A surface O atom (bonded to 2 Si; 2.8 Å below the adsorbate-free surface's top heavy atom) beside reacted Cl2 (split into CH3Cl (with CH3 from the slab, with no bond to the surface) and Cl (on Si)) on a-SiO2 (4.1 Si-CH3/nm²) (adsorbed at an areal density of 0.69/nm²) was studied in PBEsol ΔSCF on r²SCAN+rVV10 geometries (remark: its lab check passed, but had no case like this; one small patch, and a learned potential made the glass; other products may be lower), where its O 1s binding energy (referenced to the vacuum level of the adsorbate-free surface, calibrated to one measured line) equals 537.35 eV and its ΔE_B(O 1s) relative to the substrate line equals 0.05 eV.
Within r²SCAN ΔSCF on r²SCAN+rVV10 geometries, a surface O atom (bonded to H and 2 Al, and to Al of the adsorbate; donating an H bond to O; 0.2 Å above the adsorbate-free surface's top heavy atom) beside the adsorbed product of the step O-SiMe3* + Al2Me6 → O-Al2Me5* + SiMe4 (earlier: SiMe3(NMe2) binds at O-H and loses NMe2 as HNMe2) on hydroxylated α-Al2O3(0001) surface with 15.3 bridging OH groups per nm² (adsorbed at an areal density of 0.73/nm²) (remark: its lab check passed, but had no case like this; the product may have lower forms) is found to have an O 1s binding energy (referenced to the vacuum level of the adsorbate-free surface, calibrated to one measured line) of 536.20 eV, a ΔE_B(O 1s) relative to the substrate line of 1.96 eV, an O 1s XPS shift due to initial-state effects, measured from the substrate's own peak of 1.48 eV and a core-hole screening contribution to the O 1s BE shift relative to the substrate signal of 0.48 eV.
A surface O atom (bonded to 2 Hf, and to Al of the adsorbate; accepting an H bond from O; 0.6 Å below the adsorbate-free surface's top heavy atom) beside intact adsorbed AlEt3 on hydroxylated (-111) surface of monoclinic HfO2 with 2.3 terminal and 2.3 bridging OH groups per nm² (adsorbed at an areal density of 0.76/nm²) was studied in PBEsol ΔSCF on r²SCAN+rVV10 geometries (remark: its lab check passed, but had no case like this; a bond of the surface opens), where its O 1s binding energy (referenced to the vacuum level of the adsorbate-free surface, calibrated to one measured line) equals 535.43 eV and its ΔE_B(O 1s) relative to the substrate line equals 0.08 eV.